First-principles data

At the r2SCAN+rVV10 with PBEsol's Born charges and ε∞ level, (B, Ta) co-doped rutile TiO2 with 1 B and 1 Ta on Ti sites in 8 formula units (configuration: lowest energy found, geometry: stress-free, space group: P1, axes: ideal rutile with a ≤ b, single domain, 0 K, fixed strain) (remark: this method missed its lab check; the cell is polar, so this may be a frozen ferroelectric's response; undoped rutile TiO2 comes out much too soft) shows a ⟨εs⟩ of 95.3, a total (electronic + ionic) dielectric constant along a of 99.9, an εb(0) of 118 and a static dielectric tensor component εcc of 67.8.
At the DFT-r2SCAN level, a single N-for-O substitution in an amorphous oxide with cation composition In:Ga:Zn = 1:2:1 (site: O, original neighbors: Ga 1.84 Å, Ga 1.93 Å, In 2.10 Å, Zn 2.30 Å) (remark: a learned potential made the glass; not checked against measurements, and a related check on crystals missed; a single hole may be bound too weakly; one site in one model) shows a (0/+) thermodynamic transition level below the conduction band edge of 0.50 eV, a (-/0) thermodynamic transition level below the conduction band edge of 1.28 eV, a (0/+) thermodynamic transition level above the valence band edge of 1.00 eV and a (-/0) thermodynamic transition level above the valence band edge of 0.21 eV.
At the DFT-HSE06 level, interstitial O in non-crystalline In-Ga oxide of metal ratio In:Ga = 1:5 (at a site where it rests at charge 0 as a peroxide ion, with O bonded to Ga at 1.88 Å, Ga at 1.96 Å, and O bonded to Ga at 1.87 Å) (remark: a learned potential made the glass; not checked against measurements, and a related check on crystals missed; a single hole may be bound too weakly; one site in one model) shows an effective correlation energy U of -0.78 eV.
At the r2SCAN+rVV10 level, Zn0.67Mg0.33O:Se (wurtzite, 8.33% of anion sites substituted) (no applied stress, one SQS realization with cell contents Zn32Mg16O44Se4) (remark: the same calculation in HSE06 missed its lab check) shows a calculated energy band gap (counting any defect levels) of 1.80 eV.